Calculated properties

PBEsol predicts that Sc2ZnAl3 [P63/mmc] has a lowest zone-center optical phonon frequency (negative if imaginary) of 102.7 1/cm.

r2SCAN gives the (110) surface of YScPt2 [Fm-3m] (7.1 Å film) a mean NN distance of 2.835 angstrom, a film thickness (nucleus to nucleus) of 5.022 angstrom and a minimum interatomic distance of 2.749 angstrom.

PBEsol predicts that the (100) surface plane of IrIn [No. 12] (17.4 Å slab) (remark: doubtful: the cells may differ in a second way, such as a distortion that only some of them made, so their differences needn't come from the stated change) has a mean NN distance of 2.651 angstrom, a film thickness (nucleus to nucleus) of 17.06 angstrom and a minimum interatomic distance of 2.491 angstrom.

PBEsol gives Pd5Au2Cu [No. 139] an elastic stiffness coefficient c33 of 239.5 GPa, an elastic stiffness coefficient c44 of 81.29 GPa and a ν (Hill average) of 0.362.

HSE06 predicts that the (101) surface of Zr2N2O [I4/mmm] (11.3 Å film) has a surface energy σ of 1.03 J/m^2.

HSE06 gives a Hg substitutional on Al (Hg_Al) in AgCd2AlS4 [No. 121] (1 in every 4 substituted) (remark: doubtful) a total spin magnetic moment of the cell of 1 μ_B.

PBEsol predicts that Ru2CoCu [No. 187] has an a-axis lattice constant of 2.615 angstrom and a lattice parameter c of 8.280 angstrom.

r2SCAN gives the (11-20) surface plane of BaCoF6 [No. 166] (3.6 Å slab) a mean NN distance of 1.954 angstrom, a film thickness (nucleus to nucleus) of 2.534 angstrom and a minimum interatomic distance of 1.838 angstrom.

r2SCAN+SOC predicts that Sc6Te3S2 [No. 5] has a formation energy per atom of -1.40 eV/atom.

PET-OMat-S (machine-learned potential) predicts that Ba6IrPt [No. 148] has a shear modulus (VRH average) of 9.04 GPa, a Hill Young's modulus E_H of 23.21 GPa, an elastic stiffness coefficient c11 of 29.78 GPa, an elastic stiffness coefficient c12 of 11.95 GPa, an elastic stiffness coefficient c13 of 11.38 GPa and an elastic stiffness coefficient c33 of 32.22 GPa.

PBEsol predicts that a neutral vacant Na site (Va_Na) in CsNa2As [No. 59] (32-site supercell, all Δμ = 0 relative to the elemental phases) has a formation energy of 0.97 eV.

HSE06 gives a neutral Ru-on-Pd antisite (Ru_Pd) (5-fold site) in La2Pd3RuGe4 [No. 115] (30-site supercell, all Δμ = 0 relative to the elemental phases) (remark: doubtful: it includes the strain energy of another functional's geometry) a formation energy of 0.90 eV.

r2SCAN+D3(BJ) predicts that a Bi substitutional on Te (Bi_Te) in Mo2ReS5Te [No. 8] (1 in every 4 substituted) has a density of electronic states g(E) within roughly 0.4 eV on either side of the Fermi level of 0.249 states/eV per atom.

r2SCAN gives Fe2PtNiN [P4/mmm] an a-axis lattice constant of 3.856 angstrom and a lattice parameter c of 3.785 angstrom.

PBEsol gives the (100) surface plane of BaScSi [No. 129] (9.5 Å slab) a density of electronic states g(E) within roughly 0.2 eV on either side of the Fermi level of 1.227 states/eV per atom.

HSE06 gives neutral O in an interstitial position (O_i) in Cs2Li4AsSb [No. 25] (32 atoms per supercell) a calculated widest band gap in the vicinity of the Fermi level of 1.434 eV and a calculated highest occupied to lowest unoccupied eigenvalue gap of 1.434 eV.